According to transition-state theory on r²SCAN+rVV10 (no better than guessing on published processes), the initial uptake of (ethylcyclopentadienyl)(pyrrolyl)ruthenium after the inhibitor bis(dimethylamino)dimethylsilane (100 Pa; a full layer wherever it stays) on bare Ru(0001) vs. methylated a-SiO2 as a SiOCH model (2.8 nm⁻² Si-CH3, 1.4 nm⁻² OH) (precursor partial pressure 10 Pa) (remark: this method missed its lab check on sticking probabilities; first steps on ideal surfaces, not a film's selectivity; one patch of a glass that a learned potential made; the slab may have a lower form; this approach missed its lab check on selectivity; uptake on Ru(0001) may be too high; uptake on SiOCH is rough) has a log10(R_Ru(0001)/R_SiOCH) for uptake at 150 °C of 6.6, a log10(R_Ru(0001)/R_SiOCH) for uptake at 250 °C of 4.4 and a log10(R_Ru(0001)/R_SiOCH) for uptake at 350 °C of 3.1.